Calculated properties

ferroelectric orthorhombic hafnium(IV) oxide, In$_{\mathrm{Hf}}$ center, charge -2, spin 1/2, about C1 symmetry, nucleus: O with 3 Hf at 2.09 to 2.20 Å and 1 In at 2.41 Å, 2.41 Å from the atom with the most spin | r²SCAN on HSE06 geometries (remark: this charge is never the stable one; the electron may be partly the host's own) | ¹⁷O quadrupole coupling constant: -1.15 MHz | spin density integrated over the atom's Voronoi cell: 0.033 electrons